With diffusion Monte Carlo on cohesion (with LDA's fixed nodes, against r2SCAN), we obtain for K2NaAlP2 [Ibam] a DMC correction to the cohesive energy of 0.00 eV atom⁻¹.
Calculations on MgSO4 [Pnma] with diffusion Monte Carlo on cohesion (with LDA's fixed nodes, against r2SCAN+rVV10) yield a DMC correction to the cohesive energy of -0.18 eV atom⁻¹.
With diffusion Monte Carlo on cohesion (with LDA's fixed nodes, against r2SCAN), we obtain for triclinic Sc4Zr3O12 [P-1, No. 2] a DMC correction to the cohesive energy of 0.04 eV atom⁻¹.
Calculations on orthorhombic Cs2TeO4 [Pnma, No. 62] with diffusion Monte Carlo on cohesion (with LDA's fixed nodes, against r2SCAN) yield a DMC correction to the cohesive energy of -0.14 eV atom⁻¹.
Calculations on NaLi2BP2O8 [P-1] with diffusion Monte Carlo on cohesion (with LDA's fixed nodes, against r2SCAN+rVV10) yield a DMC correction to the cohesive energy of -0.12 eV atom⁻¹.
With diffusion Monte Carlo on cohesion (with LDA's fixed nodes, against r2SCAN), we obtain for tetragonal LiBeP [P4/nmm, No. 129] a DMC correction to the cohesive energy of -0.16 eV atom⁻¹.
With diffusion Monte Carlo on cohesion (with LDA's fixed nodes, against r2SCAN+rVV10), we obtain for antifluorite Na2S [Fm-3m, No. 225] a DMC correction to the cohesive energy of -0.04 eV atom⁻¹.
With diffusion Monte Carlo on cohesion (with LDA's fixed nodes, against r2SCAN), we obtain for α-SrSiO3 [C2/c] a DMC correction to the cohesive energy of -0.01 eV atom⁻¹.
With diffusion Monte Carlo on cohesion (with LDA's fixed nodes, against r2SCAN), we obtain for orthorhombic BaMg2O3 [Cmc2_1, No. 36] a DMC correction to the cohesive energy of -0.10 eV atom⁻¹.
With diffusion Monte Carlo on cohesion (with LDA's fixed nodes, against r2SCAN), we obtain for monoclinic KBPO4F [Cc, No. 9] a DMC correction to the cohesive energy of -0.03 eV atom⁻¹.
Calculations on Ca4N2S [Cmcm] with diffusion Monte Carlo on cohesion (with LDA's fixed nodes, against r2SCAN+rVV10) yield a DMC correction to the cohesive energy of -0.31 eV atom⁻¹.
Calculations on monoclinic Sr(H2PO2)2 [C2/c, No. 15] with diffusion Monte Carlo on cohesion (with LDA's fixed nodes, against r2SCAN+rVV10) yield a DMC correction to the cohesive energy of -0.04 eV atom⁻¹.
Calculations on KZrS2F [Pnma] with diffusion Monte Carlo on cohesion (with LDA's fixed nodes, against r2SCAN+rVV10) yield a DMC correction to the cohesive energy of -0.12 eV atom⁻¹.
With diffusion Monte Carlo on cohesion (with LDA's fixed nodes, against r2SCAN), we obtain for tetragonal Sr3SiO5 [I4/mcm, No. 140] a DMC correction to the cohesive energy of -0.03 eV atom⁻¹.
With diffusion Monte Carlo on cohesion (with LDA's fixed nodes, against r2SCAN), we obtain for orthorhombic BeSiN2 [Pna2_1, No. 33] a DMC correction to the cohesive energy of -0.04 eV atom⁻¹.
With diffusion Monte Carlo on cohesion (with LDA's fixed nodes, against r2SCAN+rVV10), we obtain for monoclinic C6H14N4 [P2_1/c, No. 14] a DMC correction to the cohesive energy of 0.00 eV atom⁻¹.
Calculations on 24R-SiC with diffusion Monte Carlo on cohesion (with LDA's fixed nodes, against r2SCAN) yield a DMC correction to the cohesive energy of 0.10 eV atom⁻¹.
With diffusion Monte Carlo on cohesion (with LDA's fixed nodes, against r2SCAN), we obtain for rhombohedral B6P [R-3m, No. 166] a DMC correction to the cohesive energy of -0.16 eV atom⁻¹.
Calculations on cubic K4Al3Si3O12Cl [P-43n, No. 218] with diffusion Monte Carlo on cohesion (with LDA's fixed nodes, against r2SCAN) yield a DMC correction to the cohesive energy of 0.00 eV atom⁻¹.
With diffusion Monte Carlo on cohesion (with LDA's fixed nodes, against r2SCAN), we obtain for orthorhombic RbCaBr3 [Pnma, No. 62] a DMC correction to the cohesive energy of 0.11 eV atom⁻¹.
With diffusion Monte Carlo on cohesion (with LDA's fixed nodes, against r2SCAN), we obtain for tetracalcium phosphate (Ca4O(PO4)2) a DMC correction to the cohesive energy of -0.13 eV atom⁻¹.
With diffusion Monte Carlo on cohesion (with LDA's fixed nodes, against r2SCAN+rVV10), we obtain for rhombohedral NaSrBr3 [R-3, No. 148] a DMC correction to the cohesive energy of -0.04 eV atom⁻¹.
With diffusion Monte Carlo on cohesion (with LDA's fixed nodes, against r2SCAN), we obtain for rhombohedral ordered MgTe0.5Se0.5 [R3m, No. 160] a DMC correction to the cohesive energy of 0.02 eV atom⁻¹.
With diffusion Monte Carlo on cohesion (with LDA's fixed nodes, against r2SCAN), we obtain for monoclinic C6H2N2TeBr2 [P2_1/c, No. 14] a DMC correction to the cohesive energy of 0.01 eV atom⁻¹.
With diffusion Monte Carlo on cohesion (with LDA's fixed nodes, against r2SCAN+rVV10), we obtain for NaC3H10P2O7N·H2O [P-1] a DMC correction to the cohesive energy of -0.07 eV atom⁻¹.
Calculations on rhombohedral ordered MgTe0.25Se0.75 [R-3m, No. 166] with diffusion Monte Carlo on cohesion (with LDA's fixed nodes, against r2SCAN+rVV10) yield a DMC correction to the cohesive energy of -0.14 eV atom⁻¹.
With diffusion Monte Carlo on cohesion (with LDA's fixed nodes, against r2SCAN+rVV10), we obtain for BaTe3 [P-421m] a DMC correction to the cohesive energy of -0.10 eV atom⁻¹.
With diffusion Monte Carlo on cohesion (with LDA's fixed nodes, against r2SCAN), we obtain for anti-Ruddlesden-Popper Ba4Sb2O [I4/mmm] a DMC correction to the cohesive energy of -0.15 eV atom⁻¹.
Calculations on tetragonal SrS2 [I4/mcm, No. 140] with diffusion Monte Carlo on cohesion (with LDA's fixed nodes, against r2SCAN) yield a DMC correction to the cohesive energy of -0.05 eV atom⁻¹.
With diffusion Monte Carlo on cohesion (with LDA's fixed nodes, against r2SCAN), we obtain for glaserite-type K3Na(SeO4)2 a DMC correction to the cohesive energy of 0.00 eV atom⁻¹.
Calculations on monoclinic BaSrSiO4 [P2_1/m, No. 11] with diffusion Monte Carlo on cohesion (with LDA's fixed nodes, against r2SCAN+rVV10) yield a DMC correction to the cohesive energy of -0.20 eV atom⁻¹.
Calculations on Y2O2(CN2) [P63/mmc] with diffusion Monte Carlo on cohesion (with LDA's fixed nodes, against r2SCAN) yield a DMC correction to the cohesive energy of 0.04 eV atom⁻¹.